| formula | symmetry | method | product of resistivity and electron mean free path along the least favourable axis [×10⁻¹⁶ Ω m²] | degree of spin polarization of the current [%] |
|---|---|---|---|---|
| TaW2Fe9 | R-3m | r2SCAN | 15.8 | 18 |